HSE06 gives the tetragonal Na2AgAsS4 (100) surface (I-4) (7.0 Å film) an ionization energy of 6.5 eV.

PBEsol+DMFT predicts that Al on the In site (Al_In) in Ni3Sn-type Ni3In (1 in 6) has a highest long-lived on-site d-electron moment in the paramagnetic (PM) phase of 0.178 Bohr magnetons and a max. instantaneous d moment of 1.003 Bohr magnetons.

PBEsol gives the rhombohedral intermetallic Y4PdAg2Ga (10-10) surface (R-3m) (4.3 Å film) a surface energy per unit area of 1.3 J/m².

r2SCAN gives a neutral O interstitial in PtPd3Al3Ge (R3) (32-atom cell) a near-Fermi-level density of states (DOS, window half-width ≈ 0.4 eV) of 0.179 states/eV per atom.

LAK gives a neutral vanadium-on-Hf antisite defect in trigonal hafnium vanadium gallium nitride (HfV3Ga2N2) (P3m1) (32-atom cell, from the pure elements) (remark: doubtful: it includes the strain energy of another functional's geometry) an E_form of 0.1 eV.

HSE06 predicts that the tetragonal intermetallic Rh8Cu (110) surface (I4/mmm) (11.3 Å film) (remark: doubtful: it includes the strain energy of another functional's geometry) has a surface energy per unit area of 2.4 J/m².

PBEsol gives Fe on the Mo site (Fe_Mo) in beta-MoSi2 (1 in 9) a total magnetic moment per cell of 1.938 Bohr magnetons and a largest single-site spin moment (m_max) of 1.478 Bohr magnetons.

LDA predicts that the (100) surface of orthorhombic scandium indium aluminum nitride (ScIn3AlN5) (Imm2) (6.9 Å film) has an ionization energy of 5.1 eV.